| Formula | Space group | System | Functional | Remark | Result |
|---|---|---|---|---|---|
| pair of neutral Ne and Ru atoms in vacuum | - | for the lowest-energy unrestricted determinant found | scalar-relativistic ωB97M-V | unlike r2SCAN's | 2M_S at R = 1.8 Å 2 |
| SrPd2P2 | I4/mmm | geometry optimized at the r²SCAN level | LAK + Boltzmann transport with a constant mean free path | not checked against measurements | transverse orbital magnetoresistance Δρ/ρ at Bλ = 100 T nm (averaged over three axes) 0.25 %; transverse orbital magnetoresistance Δρ/ρ at Bλ = 1000 T nm (averaged over three axes) 13 %; three-axis-averaged longitudinal orbital magnetoresistance at Bλ = 100 T·nm 0.19 %; three-axis-averaged longitudinal orbital magnetoresistance at Bλ = 1000 T·nm 11 % |
| gas-phase reaction Y(OMe)3 + NH3 → Y(NH2)(OMe)2 + MeOH | - | - | ωB97M(2)//PBE0-D3(BJ) | not checked against measurements | heat of reaction at 298 K (ΔH, negative if exothermic) 80.2 kJ mol⁻¹ |
| Ta(NH3)Br4(ads) → Ta(NH2)Br4(ads) + H(ads) on ε-TaN(10-11) (N termination) | - | - | harmonic transition-state theory on r2SCAN+rVV10//rev-vdW-DF2 | the same calculation in rev-vdW-DF2 missed its lab check on barriers; a reactant or product has no intact minimum | log10(kf/s⁻¹) at 200 °C 1.0; log10(kf/s⁻¹) at 300 °C 3.1; log10(kf/s⁻¹) at 400 °C 4.5 |
| the reaction IrF* → Ir* + F* on Ir(111) precovered with 3.9 CO per nm² | - | 1.03 nm² cell | optB88-vdW//rev-vdW-DF2 | the same calculation in rev-vdW-DF2 missed its lab check on clean surfaces' barriers; the top lies below the separated reactants or products | activation barrier relative to the adsorbed reactant 1.18 eV; ETS − E(separately adsorbed products) -0.15 eV; change in apparent activation energy relative to the clean surface, both measured from the gas phase 0.29 eV |
| bare TiN(100) versus amorphous Al2O3 with 7.2 OH per nm² | - | initial uptake of bis(tert-butylimido)bis(dimethylamido)molybdenum after the inhibitor bis(dimethylamino)dimethylsilane (100 Pa; a layer with a one-molecule gap in each cell wherever it stays), precursor at 10 Pa | transition-state theory on r2SCAN+rVV10 (no better than guessing on published processes) | this method missed its lab check on sticking probabilities; first steps on ideal surfaces, not a film's selectivity; one patch of a glass that a learned potential made; the slab has a lower form; this approach missed its lab check on selectivity; uptake on TiN(100) may be too high | log₁₀(r(TiN(100))/r(Al2O3)), T = 150 °C 2.2 |
| pair of neutral Al and Sr atoms in vacuum | - | lowest potential curve found, separated-atom asymptote set to zero | scalar-relativistic CCSD(T) | not checked against measurements | pair potential V(r) at r = 2 Å 4.332 eV; pair potential V(r) at r = 2.2 Å 2.309 eV; pair potential V(r) at r = 2.4 Å 1.126 eV; pair potential V(r) at r = 2.6 Å 0.492 eV; pair potential V(r) at r = 2.8 Å 0.098 eV |
| amorphous In-Ga-Zn oxide (In:Ga:Zn = 3:1:2) | - | In atom (bonded to 5 O; 3.52 Å from the defect) at interstitial H (charge +1; as a hydroxyl; nearest metals In at 2.6 Å, In at 2.6 Å, In at 2.7 Å, Ga at 2.8 Å and Ga at 2.9 Å) | r²SCAN | not checked against measurements; a learned potential made the glass; without the cell's charged background, about 0.2 eV higher per unit of positive charge; with the core hole its sign may differ | initial-state contribution to the In 1s binding energy shift from the average over In atoms in the defect-free film 0.12 eV; initial-state chemical shift of the In 1s XPS binding energy from the same atom's defect-free value 0.14 eV |